{"compound": "Mo2SeTe3", "space_group": "Pm", "method": "HSE06+D3(BJ)", "average DOS within approximately ±0.2 eV of the Fermi level [states/eV per atom]": 0.174, "Hill-averaged shear modulus GH [GPa]": 33.19, "isotropic Young's modulus in the Voigt–Reuss–Hill (VRH) scheme [GPa]": 82.96, "VRH Poisson's ratio": 0.250}
{"compound": "Mg3SeS2", "space_group": "Cmcm", "method": "r2SCAN", "low-frequency dielectric constant": 14.1}
{"compound": "MgTiAuZn", "space_group": "F-43m", "method": "r2SCAN", "lowest zone-centre optic mode frequency (negative when imaginary) [cm-1]": 100.5}
{"compound": "Nb3HfCN3", "space_group": "I4mm", "method": "AM05", "average DOS within approximately ±0.2 eV of the Fermi level [states/eV per atom]": 0.470}
{"compound": "AlGaS2F2", "space_group": "Pm", "method": "rVV10", "volume per atom [Å3/atom]": 19.5}
{"compound": "NiCuGa2", "space_group": "I-4m2", "method": "HSE06", "volume per atom [Å3/atom]": 12.8}
{"compound": "La2RhAu", "space_group": "R3m", "method": "r2SCAN", "average DOS within approximately ±0.2 eV of the Fermi level [states/eV per atom]": 0.554, "average vF [10⁵ m/s]": 3.277, "direction-averaged Drude plasma frequency [eV]": 2.534, "free-carrier plasma energy in the ab plane [eV]": 2.592, "c-axis Drude plasma frequency [eV]": 2.416, "(ρλ)_avg over directions [10⁻¹⁶ Ω m²]": 30.50}
{"compound": "LaYGa2Zn2", "space_group": "P-3m1", "method": "HSE06", "remark": "doubtful: it includes the strain energy of another functional's geometry", "enthalpy of formation [eV atom⁻¹]": -0.64}
{"compound": "Y4MgZn", "space_group": "P4/mmm", "method": "SevenNet-0 (machine-learned potential)", "single-crystal elastic constant C44 [GPa]": 10.27, "VRH Poisson's ratio": 0.407, "longitudinal sound speed in the polycrystalline material [km/s]": 3.744, "aggregate shear-wave velocity VS [km/s]": 1.484, "Debye characteristic temperature from elastic data [K]": 165.3}
{"compound": "MgZn2F6", "space_group": "P-31m", "system": "under an applied pressure of 16 GPa", "method": "PBEsol", "volume per atom [Å3/atom]": 9.9}
{"compound": "Zr2Pt3In2", "space_group": "R-3m", "method": "SevenNet-l3i5 (machine-learned potential)", "Hill-averaged shear modulus GH [GPa]": 21.46, "isotropic Young's modulus in the Voigt–Reuss–Hill (VRH) scheme [GPa]": 60.77, "single-crystal elastic constant C11 [GPa]": 182.4, "single-crystal elastic constant C12 [GPa]": 120.5, "single-crystal elastic constant C13 [GPa]": 86.72, "single-crystal elastic constant C33 [GPa]": 148.1}
{"compound": "CoGa2", "space_group": "P4/mmm", "method": "LDA", "volume per atom [Å3/atom]": 14.2}
{"compound": "Mg5S3Te2", "space_group": "Imm2", "method": "r2SCAN", "volumetric mass density [g/cm3]": 2.956, "mean distance to the closest neighbouring atom [Å]": 2.518, "lattice constant a [Å]": 4.230, "b [Å]": 21.49, "c-axis length [Å]": 5.845, "mean S–neighbor distance (4 nearest neighbors) [Å]": 2.484}
{"compound": "GeSi5C2", "space_group": "Amm2", "method": "r2SCAN", "volume per atom [Å3/atom]": 15.1}
{"compound": "LaInAl2N4", "space_group": "I-4", "method": "LDA", "volume per atom [Å3/atom]": 13.2}
{"compound": "Ta2Mo", "space_group": "P4/mmm", "method": "HSE06", "volume per atom [Å3/atom]": 17.1}